cyclo[CH₂CH₂CH₂CH₂CH₂CH₂CH₂CH₂]* + * → cyclo[CH₂CH₂CH₂CH₂CH₂CH₂CH₂CH]* + H* over Rh(111); optB88-vdW//rev-vdW-DF2 (remark: the same calculation in rev-vdW-DF2 missed its lab check); activation barrier from the adsorbed reactant: 0.79 eV; energy of the transition state relative to the gas-phase reactant: -0.20 eV
(101)-oriented α-cristobalite SiO₂ with surface Si–H species at an areal density of 4.9 nm⁻², reaction Si-H* + aniline → Si-NHPh* + H2, 1.63 nm² supercell, gas pressure 10 Pa; transition-state theory on rev-vdW-DF2//r2SCAN+rVV10 (remark: not checked against measurements); log10 of the rate constant of desorption of the gaseous product in s⁻¹ (250 °C): 12.0
ZrO2/SiO2 on Si(001), Si atom (bonded to 4 O at 1.60 to 1.63 Å; 2.5 Å into the amorphous SiO2 from the SiO2/ZrO2 interface nearest the channel's upper face) in a stack; HSE06 ΔSCF (remark: atoms' shifts narrowly missed their lab check; one small model of the interface; the frozen core made Si's shifts 12% too large in test molecules; includes this model's interface dipole); core-level Si 2p binding-energy shift (relative to the mean line inside the Si): 3.56 eV
β-Si₃N₄(101̄0) (4.5 NH₂/nm², 4.5 NH/nm²), surface Si atom (bonded to 4 N; 2.9 Å below the surface's top heavy atom; one of 6 alike); r2SCAN on r2SCAN+rVV10 geometries; Bader charge of Si (ground state): 3.08 e; Bader charge of Si (with the core hole, counting its charge): 3.07 e
hydroxyl-covered β-Ga₂O₃(010) surface bearing 5.8 terminal and 5.8 bridging OH groups nm⁻², reaction O-GaMe2* + N2O → O-GaMe(OMe)* + N2 (oxidant's insertion; following O-H* + GaMe3 → O-GaMe2* + CH4; the grafted Ga is bonded to one O and one OH of the surface), lateral cell area of 1.37 nm²; transition-state theory on r2SCAN+rVV10 (remark: not checked against measurements); log10 of the rate constant of crossing the barrier in s⁻¹ (from the adsorbed state, 300 °C): -5.2; log10 of the rate constant of crossing the barrier in s⁻¹ (from the adsorbed state, 400 °C): -2.5
CH₃CC adsorbed on the Al/Ni termination of NiAl(110); RPBE//rev-vdW-DF2 (remark: the same calculation in rev-vdW-DF2 missed its lab check); formation energy (against CH4(g) and H2(g)): 4.51 eV
InGaZnO₄ quenched into the amorphous state at 3 K ps⁻¹, O atom (bonded to 1 In, 1 Ga and 1 Zn; 3.92 Å from the defect) at interstitial H (charge -1; as a hydroxyl; nearest metals In at 2.5 Å, Zn at 2.6 Å, In at 2.6 Å, Ga at 2.8 Å and Zn at 2.8 Å); DFT-r2SCAN (remark: such values missed their lab check; a learned potential made the glass; it may ionize in a larger cell; metals trap two of the electrons, and in HSE06 such forms are almost never as stable as charge +1); quadrupole coupling C_Q of ¹⁷O: 5.31 MHz; field-gradient asymmetry η: 0.71
unsupported (001) nanosheet comprising 6 cationic layers of orthorhombic Pca21-ZrO₂, polar axis ∥ c, O→N substitution on the (+) face and H⁺ added on the (−) face, 1 each per cell (27 Å²); HSE06 on r2SCAN+rVV10 geometries (remark: this method missed its lab check; sensitive to the arrangement of H; the k-mesh can miss a band edge); ionisation energy (from the bulk band edge, polarization's positive face): 8.95 eV; ionisation energy (from the bulk band edge, polarization's negative face): 7.46 eV
gas-phase dissociative electron attachment e⁻ + ZnEt(SMe) → ZnEt⁻ + SMe; CCSD(T)//ωB97X-D3(BJ) (remark: not checked against measurements); thermochemical threshold energy at 0 K: 2.60 eV
a regular Si-Si bond with added NH near the interface of Si4O5N2 on Si(001), 1.0 Å into the Si from interface 1; DFT-r2SCAN (remark: one site in one model; shallow levels aren't counted; a lower structure may be missing); stable charge across the gap of Si: 0.00 e
Ru(tmm) adsorbed on Ru(0001), tmm: trimethylenemethane; rev-vdW-DF2; net Bader charge on the adsorbate: -0.48 e; work function change on adsorption (one adsorbate per 1.02 nm²): -0.94 eV; highest harmonic wavenumber of the adsorbate: 2999 cm-1
CH₂NH₂* dissociation into CH₂* and NH₂* on W(110); harmonic transition-state theory on r2SCAN+rVV10//rev-vdW-DF2 (remark: the same calculation in rev-vdW-DF2 missed its lab check on barriers); log10 of the forward rate constant in s⁻¹ (200 °C): 6.0; log10 of the forward rate constant in s⁻¹ (300 °C): 7.3; log10 of the forward rate constant in s⁻¹ (400 °C): 8.3; log10 of the backward rate constant in s⁻¹ (300 °C, per site at unit coverages): -4.2